Computed values

With transition-state theory on optB88-vdW//r2SCAN+rVV10, we obtain for the reaction [C4H9O3P]H* + RuCp2 → [C4H9O3P]Ru(C5H5)* + CpH (RuCp2 = bis(cyclopentadienyl)ruthenium) at a full inhibitor layer of butylphosphonic acid (bound by BuPO3H2 + OH* → PC4H10O3* + H2O; 3.4 per nm²) on a-SiO2 slab with 4.1 surface OH per nm² (1.45 nm² cell, gas at 10 Pa) (remark: not checked against measurements; one patch of a glass that a learned potential made; the slab has a lower form; with estimated vibrations) an Arrhenius activation energy of the reaction from the adsorbed state at 250 °C of 2.52 eV, a log10 of the first-order rate constant for reaction of the adsorbed species, in s⁻¹, at 250 °C of -12.7, a base-10 logarithm of the reverse rate coefficient in s⁻¹ at 250 °C of 1.1, an Ea,des of the gaseous product at 250 °C (Arrhenius) of 1.14 eV, a log10 of the rate coefficient for desorption of the gaseous product in s⁻¹ at 250 °C of 6.6 and a log10 of the reactive uptake coefficient at 250 °C of -20.2.
With rev-vdW-DF2, we obtain for AlH2(hfac)* on Rh(111) (hfac: hexafluoroacetylacetonate) (remark: this method missed its lab check on binding energies; some starts fell apart, so it may be short-lived) a Gibbs free energy change on adsorption (harmonic) at 200 °C and 10 Pa of -1.58 eV, a Gibbs free energy change on adsorption (harmonic) at 300 °C and 10 Pa of -1.26 eV and a Gibbs free energy change on adsorption (harmonic) at 400 °C and 10 Pa of -0.95 eV.
With TASK on r2SCAN geometries, we obtain for InGaZnO4 (R3m) with Ti on 11.1% of the Zn sites (1.4×10²¹ cm⁻³) (crystal with Ga and Zn in separate layers, periodic array of neutral dopants, at the undoped r2SCAN lattice, no spin-orbit coupling) (remark: not checked against measurements) a Fermi energy above the conduction band edge for jellium doping of the pure host to the same electron density of 1.261 eV.
With r2SCAN+rVV10//rev-vdW-DF2, we obtain for solid Zr(C12H17)(C7H7) (C12H17 has SMILES C=C[CH-]C1=CCC2CC1C2(C)C, C7H7 has SMILES C1=CC=C[CH-]C=C1) (molecular crystal, space group P212121, 4 formula units per primitive cell, an ordered model of a disordered crystal) (remark: the same calculation in rev-vdW-DF2 missed its lab check on differences between like compounds) a static sublimation energy without vibrational contributions of 129.2 kJ mol⁻¹ and a Δ_subH at 298 K (approximated by static Δ_subE − 2RT) of 124.2 kJ mol⁻¹.
With r2SCAN + T-matrix and Boltzmann transport, we obtain for substitutional B on the As site (B_As) in zinc-blende GaAs (space group F-43m) (charge -2, no free-carrier scattering, 1e20 defects/cm³) (remark: this method missed its lab check on dopants that give free carriers) a lattice thermal conductivity at room temperature with defect scattering from the mass difference only of 35.9 W/m·K.
With r2SCAN+rVV10//rev-vdW-DF2, we obtain for the reaction Pt(MeCp)(CH2)(CH3)2* → Pt(MeCp)(CH3)2* + CH2* on Si-terminated PtSi(011) (axes b < a < c) (remark: this method puts whole depositions too far uphill) a reaction energy E_rxn, non-interacting separate adsorbates of -0.13 eV.
With r2SCAN-D4//ωB97X-D3(BJ), we obtain for the gas-phase dissociative ionization e⁻ + SiH3(StBu) → SiH3 + StBu⁺ (rearranged) + 2 e⁻ (remark: not checked against measurements) a 0 K thermochemical threshold energy of 9.66 eV.
With DFT (PBEsol), we obtain for the band of the bend of CH bonded to two C and Hf (mixed with the rock of CH3 bonded to N; the 3rd highest in wavenumber of 6 such; 2 modes per cell) at the reacting site after the step Si-H* + HfCp(NMe2)3 → Si-Hf(C5H5)(NMe2)2* + HNMe2 on Si(100)-(2×1), with one H on each dimer atom (1.2 nm² cell) (remark: not checked against measurements; the product may have lower forms; rough, from few k-points) a sum of the two in-plane components of the infrared intensity per cell of 12 km/mol.
With PBE0-D3(BJ), we obtain for the gas-phase reaction SiHCl3 + HF → SiFCl3 + H2 an absolute value of the TS imaginary frequency of 1107 cm⁻¹, a dTS(F-H), breaking bond of 1.189 Å, a dTS(Si-H), breaking bond of 1.662 Å, a H···H separation in the TS geometry for the nascent bond of 0.988 Å and a dTS(Si-F), forming bond of 1.889 Å.
Calculations on MoO2Cl2(ads) → MoOCl2(ads) + O(ads) on Mo(110) at a H precoverage of 10.7 nm⁻² (1.12 nm² cell) with harmonic transition-state theory on optB88-vdW//rev-vdW-DF2 (remark: the same calculation in rev-vdW-DF2 missed its lab check on clean surfaces' barriers; the layer rearranges into a higher form than its reference, and a lower one may exist; may be too fast, as any rise to the separated fragments isn't counted) yield a log10 of the reactive sticking coefficient at 300 °C, neglecting site blocking by the layer of 0.0.
With rev-vdW-DF2//r2SCAN+rVV10, we obtain for the reaction HCl(g) → Cl(surface) + 1/2 H2(g) on Cl/RuAl(110) with 8.0 Cl atoms nm⁻² adsorbed on the originally clean surface (1.00 nm² cell) (remark: r2SCAN+rVV10 missed its lab check; r2SCAN+rVV10's magnetism here may be an artefact) a coverage-averaged reaction energy, 0 → this coverage of -1.33 eV.
Calculations on an O atom (bonded to 1 In and 3 Zn; 3.44 Å from the defect) at interstitial H (charge +1; as a hydroxyl; nearest metals Zn at 2.5 Å, Zn at 2.5 Å, Zn at 2.6 Å, Zn at 2.7 Å and Ga at 3.2 Å) in amorphous In-Ga-Zn-O (In:Ga:Zn = 1:1:4) with r2SCAN meta-GGA (remark: not checked against measurements; a learned potential made the glass; without the cell's charged background, about 0.2 eV higher per unit of positive charge; with the core hole its sign may differ) yield an O 1s binding energy shift in the initial-state approximation, relative to the O mean in the pristine film of 0.11 eV and an O 1s binding energy shift in the initial-state approximation, relative to the same atom without the defect of 0.33 eV.
Calculations on a neutral Sc atom interacting with a neutral Sb atom in vacuum (lowest electronic state found, relative to the separate atoms) with scalar-relativistic MP2 (remark: not checked against measurements) yield a pair potential V(r) at r = 2 Å of 0.887 eV, a pair potential V(r) at r = 2.2 Å of -1.299 eV and a pair potential V(r) at r = 2.4 Å of -2.003 eV.
Calculations on the gas-phase reaction BH2I → BH2 + I with optB88-vdW//PBE0-D3(BJ) (remark: not checked against measurements) yield a ΔrH(298 K) of 353.8 kJ mol⁻¹.
Calculations on a Ga atom (neighbours O at 1.87, 1.89 and 1.90 Å; H at 1.55 Å; nearest metal In at 3.02 Å; 1.55 Å from the defect) at interstitial H (charge -1; as H on metal; nearest metals Ga at 1.5 Å, In at 3.0 Å, In at 3.0 Å, Ga at 3.1 Å and Ga at 3.2 Å) in a-InGaO (In:Ga = 1:2) with HSE06 ΔSCF on r2SCAN geometries (remark: not checked against measurements; a learned potential made the glass; usually not the lowest form at this charge; without the cell's charged background, about 0.2 eV higher per unit of positive charge) yield a Ga 2p chemical shift in binding energy, referenced to the average of all Ga sites in the defect-free film of -0.03 eV.
With PBEsol on r2SCAN+rVV10 geometries, we obtain for a (100) superlattice of rutile TiO2 and ZrO2 (3 and 1 cation planes in turn, stress-free, space group P2, the ideal rutile cell's axes) (remark: this method missed its lab check) an optical dielectric constant along the a axis of 6.59, an electronic dielectric constant ε∞ along b of 6.65 and an ε∞ along c of 7.36.
With r2SCAN+rVV10, we obtain for a suspended 6-cation-layer-thick TiO2 membrane cut parallel to the (112) plane of anatase (I41/amd) (with 1 × (O replaced by 2 F) on each face per 29 Å² cell) (remark: not checked against measurements) a surface energy (mean of both faces, relative to the crystal and free HF and H2O at 0 K) of 0.2 J/m^2, a reaction energy relative to the bare film per O replaced by 2 F, consuming HF and releasing H2O (negative if favorable) of -1.719 eV, an absolute difference in E_vac between the top and bottom surfaces of 0.01 eV and an ionisation energy change ΔIE from the bare film (bulk band-edge reference, two-face average) of 0.61 eV.
Calculations on an unsupported (0001) film with a thickness of 0.44 nm, made of TaSi2 (space group P6_222) (2 atomic layers, 300 K, current along [10-10]) with PBEsol + non-self-consistent spin-orbit coupling on rescaled r2SCAN geometries (remark: not checked against measurements) yield a ballistic Landauer conductance per width of 4.24 G₀/nm, a ballistic conductance per unit area of 0.754 ×10¹⁵ S/m², a ballistic conductance per unit area relative to bulk of 2.10 and a ratio of electrical conductivity to that of the bulk for a common constant relaxation time of 2.52.
Calculations on a nitrogen–silicon divacancy (V_N–V_Si) in β-Si3N4 (on the N site with 3 Si neighbours at a mean 1.73 Å, net spin 1 μB at charge 0 and 0 μB at charge -1, in a metastable form at charge -1) with HSE06 hybrid DFT (remark: from an extrapolated curve; such barriers missed their lab check, and real ones can be far lower) yield an Eb,p (classical, CC diagram, q = -1 before capture) of 0.63 eV.
Calculations on the removal of one surface atom as AlF3(g) on AlN(10-10), with one OH on each top Al and one H on each top N, after adsorbing 4.3 HF per nm² (0.93 nm² cell) with rev-vdW-DF2//r2SCAN+rVV10 (remark: not checked against measurements; a rebuilt layer, which a real surface needn't reach; an upper bound; the starting surface has a lower form) yield an energy required for removal at the least strongly held site found, any ligands being taken from the surface of 3.85 eV.
With harmonic transition-state theory on rev-vdW-DF2, we obtain for decomposition of adsorbed CF2C(O)CC(CF3)O to adsorbed CF3C(O)CCO and adsorbed CF2 on the Ir(211) surface (remark: this method missed its lab check on barriers) a log10 k_fwd (s⁻¹) at 200 °C of 7.2, a log10 k_fwd (s⁻¹) at 300 °C of 8.4, a log10 k_fwd (s⁻¹) at 400 °C of 9.2 and a 300 °C reverse rate constant per site at unit coverages, log10(k/s⁻¹) of 1.2.
With ωB97M-V//r2SCAN+rVV10, we obtain for the reaction Ru(dmbd)(CO)3 → Ru(dmbd)(CO)2* + CO (Ru(dmbd)(CO)3 = tricarbonyl(2,3-dimethylbutadiene)ruthenium) on a-Al2O3 slab with 7.2 surface OH per nm² (1.11 nm² cell) (remark: not checked against measurements; one patch of a glass that a learned potential made; the slab has a lower form) a reaction energy to the adsorbed products, relative to the separated reactants of -0.17 eV, a ΔE_rxn (separated reactants → separated products) of 0.05 eV and a by-product desorption energy of 0.22 eV.
Calculations on gaseous Mo(SiH2Cl)Cl3 with ωB97M-V//ωB97X-D3(BJ) yield a ground-state spin degeneracy 2S+1 of 3.
Calculations on a neutral Zr atom interacting with a neutral Hg atom in vacuum (lowest electronic state found, relative to the separate atoms) with scalar-relativistic Hartree-Fock (remark: not checked against measurements) yield a pair potential V(r) at r = 2.4 Å of 1.538 eV, a pair potential V(r) at r = 2.6 Å of 0.695 eV and a pair potential V(r) at r = 2.8 Å of 0.296 eV.
Calculations on substitutional Nb on the C site (Nb_C) in zinc-blende SiC (charge +3, Nb relaxed off the site, like an interstitial beside a vacancy) with HSE06 hybrid DFT yield an on-site IFC of Nb (softest axis) of 25.9 eV/Å², an on-site force constant of Nb along the intermediate principal axis of 38.4 eV/Å² and a largest eigenvalue of the on-site force-constant matrix of Nb of 38.4 eV/Å².
Calculations on substitutional Fe on the Ga site (Fe_Ga) in ZnInGaO4 (space group R3m) (ordered model, charge +1, 4 unpaired electrons, no free-carrier scattering, 1e20 defects/cm³, averaged over directions) with HSE06 (partly with r2SCAN force constants) + T-matrix and Boltzmann transport (remark: the same calculation in r2SCAN missed its lab check on dopants that give free carriers; the defect's scattering is probably a little low; leaves out scattering by the defect's spin or reorientation; the change in the bonds probably reaches beyond the atoms calculated; the real, disordered material conducts heat much less well) yield a κL (300 K, defect IFC perturbation only) of 24.3 W/m·K.
With PW6B95-D3(BJ)//ωB97X-D3(BJ), we obtain for the prereactive complex (MoOF4 + SiH(OSiH3)3 → MoO(Si(OSiH3)3)F3 + HF, gas phase) (singlet; second reactant: a molecular model of a hydride; surface modeled: silica) (remark: not checked against measurements) a ΔH(298 K) relative to separated reactants of -59.6 kJ mol⁻¹.
Calculations on an ordered monolayer of the phosphonic acid C11H25O4P (R-PO(OH)2 → RPO3H* + H*, R = 11-hydroxyundecyl, H* on a surface anion) on bare (-111) surface of the monoclinic polymorph of HfO2 (4.58 molecules per nm², 2 per cell) with BEEF-vdW on rev-vdW-DF2 geometries (remark: not checked against measurements; a proton has passed between the heads, so the equation gives their average form) yield a per-molecule reaction energy ΔEr (from the uncoated surface and gaseous reactant, ΔEr < 0 favorable) of -2.64 eV.
With HSE06 (partly with r2SCAN force constants) + T-matrix and Boltzmann transport, we obtain for a H interstitial defect (H_i) in BN (space group F-43m) (charge +1, no free-carrier scattering, 1e20 defects/cm³) (remark: the same calculation in r2SCAN missed its lab check on dopants that give free carriers; the defect's scattering is probably a little low; from a small supercell, whose images affect the defect strongly; rough, as an atom is too loosely held to be harmonic) an avg. phonon-defect relaxation rate 1/τ_def (f = 3 THz) of 0.27 ns⁻¹, an avg. phonon-defect relaxation rate 1/τ_def (f = 4 THz) of 1.0 ns⁻¹, an avg. phonon-defect relaxation rate 1/τ_def (f = 6 THz) of 12 ns⁻¹, an avg. phonon-defect relaxation rate 1/τ_def (f = 8 THz) of 170 ns⁻¹, an avg. phonon-defect relaxation rate 1/τ_def (f = 12 THz) of 97 ns⁻¹ and an avg. phonon-defect relaxation rate 1/τ_def (f = 16 THz) of 50 ns⁻¹.
Calculations on the reaction Sn (adatom) + Si (top layer) → Sn (top layer) + Si (adatom) (an adatom's exchange into the top layer) on clean Si(001)-2×1 at an in-plane strain of −1.5% (2.29 nm² cell) with transition-state theory on rev-vdW-DF2//r2SCAN+rVV10 (remark: not checked against measurements; a bare dimer is flat rather than buckled in some state; a spin crossing wasn't calculated; its electronic state is in doubt) yield a log k (base 10, s⁻¹) relative to an intermediate as the starting state, T = 400 °C of 5.1, a log k (base 10, s⁻¹) relative to an intermediate as the starting state, T = 600 °C of 6.9, a log k (base 10, s⁻¹) relative to an intermediate as the starting state, T = 800 °C of 8.0 and a log k (base 10, s⁻¹) relative to an intermediate as the starting state, T = 1000 °C of 8.8.
With transition-state theory on r2SCAN+rVV10, we obtain for the reaction Si3H8(g) + H* → Si2H5* + SiH4(g) (exchange with a surface group; the molecule's Si atom gives one of its own H atoms to the leaving group, and takes the surface's) at a surface Ge atom next to Ge on H-terminated Si(001)-(2×1) (2.36 nm² cell) (remark: not checked against measurements) a log10 of the surface reaction rate constant in s⁻¹, starting from the adsorbed state, at 800 °C of 4.3 and a log10 of the surface reaction rate constant in s⁻¹, starting from the adsorbed state, at 1000 °C of 5.6.
With r2SCAN+rVV10//rev-vdW-DF2, we obtain for the reaction Ru(cyclo[C(CH(CH3)2)CHCHC(CH2)CHCH])(tmm)* → Ru(tmm)* + cyclo[C(CH(CH3)2)CHCHC(CH2)CHCH]* on Ru(0001) (tmm: trimethylenemethane) (remark: the same calculation in rev-vdW-DF2 missed its lab check; close to its periodic image, so may depend on the cell's size; the barrier may be too low, as DFT didn't follow the whole path) an intrinsic activation energy of the surface step, from the adsorbed reactant of 0.67 eV.